| Compound | System | Method | Remark | ΔΔE_ads vs. clean surface (positive = weaker binding) [eV] |
|---|---|---|---|---|
| H2O on Ir(111) at an initial Cp coverage of 1.9 nm⁻² | 1.61 nm² cell | RPBE//rev-vdW-DF2 | the same calculation in rev-vdW-DF2 missed its lab check on clean surfaces; the layer rearranges into a lower form than its reference; the clean surface's cell may differ in width; it binds differently on the clean surface | 0.14 |
| SiCl4 adsorbed on Ni/Si-terminated NiSi(111) precovered with 1.9 (EtCp) per nm² | 1.54 nm² cell | RPBE//rev-vdW-DF2 | the same calculation in rev-vdW-DF2 missed its lab check on clean surfaces; the clean surface's cell may differ in width | -0.04 |
| COOH adsorbate on ruthenium (10-15) with ethylbenzene preadsorbed at an areal density of 1.8 nm⁻² | 1.69 nm² cell, PhEt: ethylbenzene | RPBE//rev-vdW-DF2 | the same calculation in rev-vdW-DF2 missed its lab check on clean surfaces; the clean surface's cell may differ in width | -0.14 |
| CO2 adsorbed on Ni-terminated δ-Ni2Si(100) (axes b < a < c) precovered with 5.7 CO per nm² | 1.05 nm² cell | rev-vdW-DF2 | this method missed its lab check on clean surfaces; it binds differently on the clean surface | 0.17 |
| adsorbed COOH on the rhodium (111) surface already bearing 1.9 methylcyclopentadienyl groups per square nanometer | 1.57 nm² cell | rev-vdW-DF2 | this method missed its lab check on clean surfaces; the clean surface's cell may differ in width | -0.11 |
| TaF5/Si-terminated TaSi2(10-12) with an H precoverage of 13.8 nm⁻² | 1.53 nm² cell | rev-vdW-DF2 | this method missed its lab check on clean surfaces; it binds differently on the clean surface | 0.14 |
| AlH(CH3) on Al-terminated RuAl(100) pre-covered with 3.1 Cp nm⁻² | 1.61 nm² cell | r2SCAN+rVV10//rev-vdW-DF2 | the same calculation in rev-vdW-DF2 missed its lab check on clean surfaces; the clean surface's cell may differ in width | -0.13 |
| NH2 adsorbate on Mo(110) precovered with ethylcyclopentadienyl at an areal density of 2.3 nm⁻² | 1.75 nm² cell | optB88-vdW//rev-vdW-DF2 | the same calculation in rev-vdW-DF2 missed its lab check on clean surfaces; the clean surface's cell may differ in width | 0.28 |
| MoH2Cp2 adsorbed on Si-terminated tetragonal MoSi2(112) precovered with 4.8 CH3 per nm² | 1.65 nm² cell | optB88-vdW//rev-vdW-DF2 | the same calculation in rev-vdW-DF2 missed its lab check on clean surfaces; an adsorbed state may be short-lived; it binds differently on the clean surface | 0.79 |
| SiH3SiH2 on Co/Si-terminated CoSi(100) with preadsorbed Cp (1.9 nm⁻²) | 1.56 nm² cell | r2SCAN+rVV10//rev-vdW-DF2 | the same calculation in rev-vdW-DF2 missed its lab check on clean surfaces; the slab's lower magnetic state isn't used; the clean surface's cell may differ in width | 0.00 |
| Rh(CH2CHCH2)(CO) adsorbed on Si-terminated MnP-type RhSi(011) (axes b < a < c) precovered with 15.2 Si per nm² | 1.58 nm² cell | optB88-vdW//rev-vdW-DF2 | the same calculation in rev-vdW-DF2 missed its lab check on clean surfaces; the clean surface was searched harder than the layer | 0.42 |
| SiH4 adsorbed on the Ru/Si-terminated (110) facet of RuSi with CsCl-type structure at an Cl precoverage of 7.2 per nm² | 0.97 nm² cell | RPBE//rev-vdW-DF2 | the same calculation in rev-vdW-DF2 missed its lab check on clean surfaces; the surface itself rearranges; the layer rearranges into a higher form than its reference, and a lower one may exist; an adsorbed state may be short-lived; it may split as it lands | 0.97 |